DFT results

When a Cl atom (bonded to P; one of 3 alike) of intact adsorbed PCl3 on CoSi<sub>2</sub>(111) (bare, Si-Co-Si termination) (adsorbate coverage of 0.91 per nm²) is calculated with r²SCAN+rVV10 (remark: at best metastable, as a reacted form is lower), the d_Cl-P is 2.06 Å and the vertical distance above the highest heavy atom of the adsorbate-free surface is 2.9 Å.